When B(i) migration in TiSi2 in Cmcm (along the migration path, B displaces a host Si atom and occupies its site) is calculated with r2SCAN+rVV10 on rescaled r2SCAN geometries (remark: not checked against measurements; one hop wasn't confirmed by a DFT saddle, so a barrier may be higher; reaching this path from the most stable site may cost more), the diffusion barrier along [001] without ZPE correction is 1.36 eV and the diffusion barrier along [001] with r2SCAN zero-point correction is 1.32 eV.
We ran DFT (r2SCAN) on Cl(i) migration in Ti5Si3 in P6_3/mcm (remark: not checked against measurements) and found that its diffusion barrier along [001] without ZPE correction is 2.97 eV and its zero-point-corrected activation energy for migration in the [001] direction is 2.97 eV.
When O migration by the interstitial mechanism in NbN in P-6m2 is calculated with PBEsol on rescaled r2SCAN geometries (remark: not checked against measurements; a lower path may have been missed), the diffusion barrier along [001] without ZPE correction is 2.85 eV and the diffusion barrier along [001] with r2SCAN zero-point correction is 2.80 eV.
We ran r2SCAN on rescaled RPBE geometries on He(i) migration in Co in P6_3/mmc (FM spin configuration) (remark: not checked against measurements; this functional tends to overestimate metals' moments) and found that its diffusion barrier along [001] without ZPE correction is 0.11 eV and its migration barrier for diffusion along [001] (with zero-point energy from RPBE) is 0.06 eV.